TlCu2MoCl8 in P-1 by r2SCAN+U+rVV10 shifted to the HSE06 gap -> refractive index at 589 nm (at 48° from a) 1.60, refractive index at 589 nm (at 38° from c) 1.85, refractive index at 589 nm (at 33° from b) 2.07
RbNa2PS4 in P-421c by r2SCAN+rVV10 shifted to the HSE06 gap -> refractive index at 589 nm (across c) 2.05, refractive index at 589 nm (along c) 2.02
C13H13NOS in Pc by r2SCAN+rVV10 shifted to the HSE06 gap -> refractive index at 589 nm (at 12° from c) 1.70, refractive index at 589 nm (along b) 1.82, refractive index at 589 nm (at 28° from a) 2.09
Pt2IrO6 in C2/m by r2SCAN+rVV10 shifted to the HSE06 gap -> refractive index at 589 nm (at 42° from c) 2.70, refractive index at 589 nm (at 9° from b) 3.82, refractive index at 589 nm (at 43° from a) 3.94
Ba3As2S7 in C2/c by r2SCAN+rVV10 shifted to the HSE06 gap -> refractive index at 589 nm (along b) 2.32, refractive index at 589 nm (perpendicular to the bc plane) 2.41, refractive index at 589 nm (along c) 2.44
LiBa2Ge3 in Fddd by r2SCAN shifted to the HSE06 gap -> refractive index at 589 nm (along a) 3.37, refractive index at 589 nm (along b) 3.54, refractive index at 589 nm (along c) 3.39
C9H4N3OSTl in P21/c by r2SCAN+rVV10 shifted to the HSE06 gap -> refractive index at 589 nm (along b) 1.86, refractive index at 589 nm (at 26° from a) 1.95, refractive index at 589 nm (at 28° from c) 2.45
Li5BiS4 in Immm by r2SCAN shifted to the HSE06 gap -> refractive index at 589 nm (along a) 2.65, refractive index at 589 nm (along b) 2.68, refractive index at 589 nm (along c) 2.58